Calculated properties

Calculations on a freestanding (101)-oriented Hf0.5Zr0.5O2 thin film 8 cation layers thick, cut from the ferroelectric orthorhombic Pca2_1 phase (polar axis c, Hf and Zr in alternating planes, -3% biaxial strain, 1 × (OH⁻ on the positive face and H⁺ on the negative face) per 35 Å² cell) with PBEsol on r2SCAN+rVV10 geometries (remark: not checked against measurements; the bare film is only metastable) yield a ΔE_rxn per pair of charges added to the faces (clean-slab reference, H2O consumed, exothermic if negative) of -3.570 eV.